Simulation summary

RPBE predicts that the (0 0 1) face of rock-salt hafnium nitride [Fm-3m] (t_film = 20.4 Å) (remark: doubtful: it includes the strain energy of another functional's geometry) has a surface energy γ of 1.21 J/m2.

DFT-PBE gives the (0 0 1) face of C54 titanium disilicide (t_film = 6.4 Å) (remark: doubtful: it includes the strain energy of another functional's geometry) a surface energy γ of 1.89 J/m2.

DFT-PBE predicts that the (11-20) face of Zn2SSe [R3m] (t_film = 5.8 Å) has a surface energy γ of 0.47 J/m2.

PET-OMat-S (machine-learned potential) predicts that the (010) surface of SnGe3Se2Te2 [Cm] (4.1 Å film) has a surface energy γ of 0.16 J/m2.

DFT-PBEsol gives the (0 0 1) face of orthorhombic dicobalt phosphide (t_film = 13.1 Å) a surface energy γ of 2.34 J/m2.

DFT-PBEsol predicts that the (100) surface of TiGeSi [Fdd2] (6.1 Å film) has a surface energy γ of 2.08 J/m2.

DFT-PBEsol gives the (100) surface of GeSiO4 [Pmn21] (5.5 Å film) (remark: doubtful: it includes the strain energy of another functional's geometry) a surface energy γ of 1.18 J/m2.

DFT (r2SCAN) predicts that the (1 0 0) face of B31 nickel monosilicide (t_film = 5.1 Å) (remark: doubtful: it includes the strain energy of another functional's geometry) has a surface energy γ of 2.29 J/m2.

DFT (r2SCAN) gives the (010) surface of Ag2CuAl [Cm] (8.9 Å film) a surface energy γ of 1.30 J/m2.

DFT-PBE gives the (010) surface of Na2Bi2S3Te [Cm] (10.4 Å film) a surface energy γ of 0.42 J/m2.

PET-OMat-S (machine-learned potential) gives the (010) surface of Ti3Cu2Al [Pmmn] (8.3 Å film) a surface energy γ of 1.94 J/m2.

EAM (force field) gives the (0001) surface of hcp Ru [P63/mmc] (6.4 Å film) a surface energy γ of 3.03 J/m2.

PET-OMat-S (machine-learned potential) gives the (0 1 0) face of AuCuSn2 [Imm2] (t_film = 5.3 Å) a surface energy γ of 0.83 J/m2.

DFT-PBEsol gives the (0 1 0) face of HfSnO4 [Cmmm] (t_film = 3.4 Å) (remark: doubtful: it includes the strain energy of another functional's geometry) a surface energy γ of 2.06 J/m2.

DFT (r2SCAN) predicts that the (010) surface of Al3PAsSb [Cm] (8.2 Å film) (remark: doubtful: it includes the strain energy of another functional's geometry) has a surface energy γ of 0.78 J/m2.

DFT-PBE gives the (0 0 1) face of HfTiSi4 [C2/m] (t_film = 21.7 Å) a surface energy γ of 1.48 J/m2.